Computed values

At the mTASK level, C4H10Se (space group P21) (at 3 GPa) shows a mean electron mass of 1.34 m_e.

According to AM05, calcium oxide (space group Pm-3m) (pressurized to 6 GPa) has a mean electron mass of 0.56 m_e. In the lab, CaO (phase not stated) at ambient pressure shows an electron mass of 0.5 m_e (700 K, Hall mobility).

At the PBEsol level, Al<sub>3</sub>N<sub>2</sub>As (space group Cmc2<sub>1</sub>) (biaxially strained by +1.5% in the (001) plane) shows a mean electron mass of 0.33 m_e.

At the r2SCAN level, ordered Mg<sub>0.25</sub>Cd<sub>0.5</sub>Hg<sub>0.25</sub>Te (space group P3m1) shows a mean electron mass of 0.08 m_e.

According to HLE16, ordered CuGe<sub>0.5</sub>Sn<sub>1.5</sub>O<sub>3</sub> (space group Cm) has a mean electron mass of 0.37 m_e.

According to HSE06, Al<sub>2</sub>Se<sub>3</sub>S<sub>2</sub> (space group Cm) has a mean electron mass of 0.61 m_e.

According to HSE06, InAlAs2 (space group P3m1) has a mean electron mass of 0.09 m_e.

According to WC, Ta3N5 (space group Cmcm) has a mean electron mass of 0.39 m_e.